Computed values

Compound & Symmetry & Case & Functional & Average DOS within approximately ±0.4 eV of the Fermi level [states/eV per atom] \\
\hline
triclinic Ga$_{6}$N$_{2}$PAs$_{3}$ & No. 1 & nitrogen-site sulfur (S$_\text{N}$) (site 2 of 2), 1 in 4 & PBEsol & 0.103 \\
IrPdGe2 & Pmn21 & - & mBEEF & 0.230 \\
LaZrSi & P4/nmm & - & r²SCAN & 1.096 \\
Pd2Au5Zn & Pbam & Ni substituting for Au (site 3 of 3), 1 in 20 & PBEsol & 0.390 \\